Calculated properties

According to rev-vdW-DF2, atomic H adsorbate/Mo(110) system has a net charge of the adsorbed species by Bader analysis of -0.46 e, a change in work function due to adsorption of one adsorbate per 1.12 nm² of 0.00 eV and a highest harmonic wavenumber of the adsorbate of 1160 cm⁻¹.
At the r2SCAN+rVV10 level, SiHMe3 adsorbed on α-cristobalite SiO2(101) with 4.9 single silanols per nm² (coverage 0.61 per nm², intact) shows a net charge of the adsorbed species by Bader partitioning of 0.03 e and a vacuum energy level shift on adsorption of -0.22 eV.
According to r2SCAN+rVV10, PCl3 on Ru(0001)-(1×1)-H with H in fcc hollow sites (coverage 0.99 per nm², intact) has a net charge of the adsorbed species by Bader partitioning of 0.08 e and a change in surface work function due to the adsorbate of -0.23 eV.
At the r2SCAN+rVV10 level, Zr(NMe2)4 adsorbed on amorphous HfO2 with 6.7 OH per nm² (coverage 0.84 per nm², intact) (remark: one small patch, and a learned potential made the glass; at best metastable, as a reacted form is lower in r2SCAN+rVV10; a bond of the surface opens) shows a net charge of the adsorbed species by Bader partitioning of 0.07 e and a vacuum energy level shift on adsorption of -0.23 eV.
According to rev-vdW-DF2, CF3C(O)CC(CF3)O_ads on rhodium (211) has a net charge of the adsorbed species by Bader analysis of -1.32 e, a change in work function due to adsorption of one adsorbate per 1.78 nm² of 0.37 eV and a highest harmonic wavenumber of the adsorbate of 1317 cm⁻¹.
At the rev-vdW-DF2 level, CFO_ads on iridium (111) shows a net charge of the adsorbed species by Bader analysis of -0.36 e, a change in work function due to adsorption of one adsorbate per 1.03 nm² of 0.10 eV and a highest harmonic wavenumber of the adsorbate of 1401 cm⁻¹.
At the r2SCAN+rVV10 level, NbCl5 on an amorphous Al2O3 film surface with [OH] = 7.2 nm⁻² (coverage 0.90 per nm², intact) (remark: one small patch, and a learned potential made the glass; the surface is metastable, as it has a lower form) shows a net charge of the adsorbed species by Bader partitioning of -0.14 e and a vacuum energy level shift on adsorption of 0.82 eV.